Calculated properties

With r2SCAN + spin-orbit coupling, we obtain for Br6GaRbZr (P-31c) a valence spin splitting of 0.00 meV, a valence spin splitting coefficient α of 0.00 eV Å, a conduction spin splitting of 0.00 meV and a conduction spin splitting coefficient α of 0.00 eV Å.